First-principles data

Pm-3m SrTl(100) on Fm-3m HfC(100) by r2SCAN+rVV10 -> W_sep 1.46 J m-2, closest atomic contact across the interface 2.35 Å, contact potential difference Φ(film) − Φ(substrate) -0.303 eV
Fm-3m Ag(111) on Fddd Sc2S3(001) by r2SCAN+rVV10 (remark: this method failed a lab check: work of separation) -> W_sep 0.856 J m-2